Zr substituting for Hf at the (011) twin boundary in monoclinic HfO2, charge 0, one solute atom per 1.13 nm² by r²SCAN (remark: not checked against measurements) => ΔE_seg for the lowest-energy segregation site, bulk HfO2 substitutional reference (negative = attractive) -0.09 eV